beta-Si3N4 (10-10) (clean surface), surface N atom (bonded to 2 Si, and to In of the adsorbate; level with the adsorbate-free surface's top heavy atom; one of 2 alike) beside reacted InMe3 (split into CH3In (on N) and 2 × CH3 (on Si)), surface coverage 0.76 nm⁻² by r²SCAN+rVV10 (remark: other products may be lower) => N–Si bond length 1.69 Å, N(surface)-In(adsorbate) bond distance 2.09 Å